Bi1 Sb2 Sc1 Te6 (Cm, monoclinic), neutral vacancy on the antimony sublattice (site 1 of 2), supercell size: 30 atoms by r2SCAN -> computed widest gap near the Fermi level 0.862 eV, computed gap between filled and empty levels 0.000 eV